Computed values

When In$_{3}$Ga$_{2}$BP$_{6}$ (space group P3m1, #156) is calculated with PET-OMAD-S (machine-learned potential), the elastic constant C$_{44}$ is 31.67 GPa, the Voigt-Reuss-Hill Poisson ratio ν$_{VRH}$ is 0.302, the empirical Vickers hardness estimate is 5.119 GPa, the polycrystalline longitudinal sound velocity is 5.189 km s⁻¹, the transverse wave speed c$_{T}$ in a polycrystalline solid is 2.765 km s⁻¹ and the Debye temperature (elastic) is 332.1 K.
When CuAg$_{3}$Mo$_{2}$Te$_{8}$ (space group F222, #22) (-1% biaxial strain parallel to (010)) is calculated with r2SCAN+rVV10, the volume per atom is 30 Å3/atom.
We ran MACE-MPA-0 (machine-learned potential) on Ca$_{3}$PbSn$_{2}$O$_{9}$ (space group P$\bar{3}$m1, #164) and found that its E$_{form}$ is -2.0 eV atom⁻¹.
We ran hybrid DFT (HSE06) on ZrCu$_{4}$Ga (space group F$\bar{4}$3m, #216) and found that its volume per atom is 14 Å3/atom.
When V$_{2}$RhPd (space group P4/mmm, #123) is calculated with PET-OMat-S (machine-learned potential), the frequency of the lowest Γ-point optical mode (negative values denote imaginary frequencies) is 99.28 cm^-1.
When ThRhAs (space group F$\bar{4}$3m, #216) (fixed ThRhSb cell) is calculated with DFT (r2SCAN) (remark: doubtful: the gap is so narrow that the bands may be inverted), the electron effective mass m* is 0.06 m0.
We ran DFT (PBEsol) on PdAl$_{2}$ (space group Fm$\bar{3}$m, #225) (pressure: 16 GPa) and found that its density of states within about 0.2 eV of the Fermi energy is 0.359 states/eV per atom and its Fermi velocity averaged over the Fermi surface is 10.89 10⁵ m/s.
When C$_{7}$H$_{5}$N (phenyl cyanide) (space group Pc, #7) is calculated with GW (G0W0@r2SCAN), the calculated smallest valence-to-conduction band gap at the same k-point is 6.188 eV.
We ran hybrid DFT (HSE06) on VNi (space group Pmma, #51) (remark: doubtful: it includes the strain energy of another functional's geometry) and found that its energy relative to the CsCl-type phase is 99.47 meV per atom.
When AgGaCl$_{3}$Br (space group P1, #1) is calculated with PBEsol+D3(BJ), the electron effective mass m* is 0.45 m0.
We ran r2SCAN+rVV10 on W$_{2}$MoS$_{4}$Te$_{2}$ (space group Cm, #8) (remark: doubtful: it includes the strain energy of another functional's geometry) and found that its E$_{form}$ is -0.7 eV atom⁻¹.
When Ba$_{2}$Au$_{3}$Al$_{4}$As (space group P$\bar{4}$m2, #115) is calculated with DFT (PBEsol), the E$_{form}$ is -0.6 eV atom⁻¹.